Computed values

We ran HSE06 hybrid DFT on a neutral Al-on-Ti antisite (6-fold site) in Ti3Ta2Al2C3 (R-3m) (40-atom cell, from the pure elements) (remark: doubtful: it includes the strain energy of another functional's geometry) and found that its formation energy is 3.0 eV.
When a 2D form of hafnium vanadium tin sulfide (HfV2SnS8) (Pm, #6) (1 layer) is calculated with r2SCAN meta-GGA, the magnetic moment is 0.2 μB per atom.
We ran PET-OMat-S (machine-learned potential) on magnesium cadmium germanide (Mg3CdGe2) (Pn-3m, #224) and found that its bulk modulus is 44 GPa.
We ran DFT (PBEsol) on yttrium titanium nitride (Y5TiN6) (C2/m, #12) and found that its elastic Debye temperature is 662.0 K.
We ran r2SCAN meta-GGA on KCdBiCl6 (P312) and found that its volume is 32 Å³ per atom.
We ran DFT (PBEsol) on a Sn dopant on a Bi site (Sn_Bi) in CaCuBi intermetallic (P63mc, #186) (1 in 8) and found that its density of states within about 0.4 eV of the Fermi level is 0.148 states/eV per atom.
We ran HSE06 hybrid DFT on a (100)-oriented surface of strontium peroxide (Immm, #71) (10.5 Å film) and found that its ionization energy is 4.1 eV.
When a neutral Zn-on-Au antisite defect (Zn_Au) (site 2 of 6) in SrAu10Zn2 intermetallic (P-1, #2) (26-atom cell, from the pure elements) is calculated with BEEF-vdW (remark: doubtful: it includes the strain energy of another functional's geometry), the formation energy is -0.6 eV.